First-principles data

Formula, Method, Result
C incorporated in a layer of Ga19In17N36 400 nm thick with a dopant density of 1e17 per cm³, drift-diffusion with HSE06 capture coefficients and PBE+U band edges corrected to HSE06, open-circuit voltage (VOC) 1.22 V; photovoltaic efficiency 8.82 %
Hg impurity in 1000-nm-thick Ga20In16N36 with a doping concentration of 3 × 10¹⁶ cm⁻³, VASP (HSE06 on PBE+U geometries), open-circuit voltage (VOC) 1.41 V
lithium–oxygen complex in a film of Ga18In18N36 of thickness 400 nm and dopant density 3×10¹⁷ cm⁻³, drift-diffusion with HSE06 capture coefficients and PBE+U band edges corrected to HSE06, open-circuit voltage (VOC) 1.14 V
lithium–oxygen complex in a film of Ga20In16N36 of thickness 400 nm and dopant density 1.6×10¹⁷ cm⁻³, drift-diffusion with HSE06 capture coefficients and PBE+U band edges corrected to HSE06, open-circuit voltage (VOC) 1.26 V